Computed values

m-HfO2, interstitial Co diffusion, path: the lowest for long-range travel along one line, charge +2 / r2SCAN meta-GGA (remark: a change of spin could lower the barrier; a rival form or path lies close; the supercell may bias an open shell's anisotropy; a doubtful electronic state; not checked against measurements) / migration barrier at a hydrostatic volumetric strain of -1.5%: 3.488 eV / migration barrier at a hydrostatic volumetric strain of +1.5%: 3.245 eV / diffusion barrier at -2% equibiaxial strain in the (001) plane: 3.471 eV / diffusion barrier at +2% equibiaxial strain in the (001) plane: 3.249 eV / migration energy at -1% strain under uniaxial stress along [100]: 3.385 eV / migration energy at +1% strain under uniaxial stress along [100]: 3.342 eV
Σ17 (410)[001] symmetric tilt GB of CsCl-type RuAl / r2SCAN meta-GGA (remark: not checked against measurements) / perfect-crystal cleavage energy for the planes of the boundary: 5.40 J/m^2
amorphous Ga-Zn oxide (Ga:Zn = 1:2), O atom (bonded to 1 Ga and 2 Zn; to 1 Ga and 3 Zn without the defect; 2.79 Å from the defect) at an O vacancy holding one H (charge -1; as H on metal; the missing O was bonded to 4 Zn; nearest metals Zn at 1.6 Å, Zn at 1.8 Å, Zn at 1.9 Å, Zn at 2.1 Å and Zn at 2.9 Å) / r2SCAN meta-GGA (remark: not checked against measurements; a learned potential made the glass; it may ionize in a larger cell; metals trap two of the electrons, and in HSE06 such forms are almost never as stable as charge +1; without the cell's charged background, about 0.2 eV higher per unit of positive charge; with the core hole its sign may differ) / initial-state O 1s core-level binding energy shift relative to the O average in the defect-free film: -0.46 eV / O 1s BE shift (initial state only, same atom, defective minus pristine): -0.77 eV
CCHCHCHCHO on Ni(111) / rev-vdW-DF2 / closest C(ads)–Ni(surf) contact: 1.84 Å / closest O(ads)–Ni(surf) contact: 2.00 Å / longest carbon-carbon bond length in the adsorbate: 1.47 Å / C-O bond length of the adsorbed species: 1.34 Å
bare Ru(0001), band of the Mo-Cl stretch of Cl bonded to Mo and Ru (one mode per cell) at the reacting site after the step MoOCl4 → MoOCl3* + Cl*, 1.0 nm² cell / rev-vdW-DF2 (remark: such values missed their lab check in r2SCAN+rVV10; the product may have lower forms) / ω_harm: 315 cm⁻¹
the reactant complex of the gas-phase reaction Si(CH3)3(NHSi(CH3)3) + Si(O)(OSiH3)3 → Si(CH2)(CH3)2(NHSi(CH3)3) + Si(OH)(OSiH3)3, doublet; second reactant: a molecular model of a non-bridging oxygen, which is an Si-O radical; surface modeled: silica / ωB97X-D3(BJ) / C–H distance (bond broken in the reaction): 1.10 Å / Mayer bond order of the reaction's scissile C–H bond: 0.92 / O–H distance (bond formed in the reaction): 2.55 Å / Mayer bond order (MBO) of the O–H bond created during the reaction: 0.00
cubic C [Fd-3m], As(C), defect charge +1, carrier-phonon scattering not included / PBEsol (partly with r²SCAN force constants) + T-matrix and Boltzmann transport (remark: the same calculation in r2SCAN missed its lab check on dopants that give free carriers; from a small supercell, whose images affect the defect strongly) / critical defect concentration for a 10% drop in κL at 300 K: 1.4e+18 cm^-3 / critical defect concentration for a 50% drop in κL at 300 K: 2.3e+19 cm^-3
isolated He atom on free-standing pristine single-layer 1H-MoS2 / HSE06-D3(BJ) on r²SCAN+rVV10 geometries (remark: r2SCAN+rVV10 missed its lab check on the few such cases measured) / adsorption energy at the physisorption minimum (negative for binding): -0.027 eV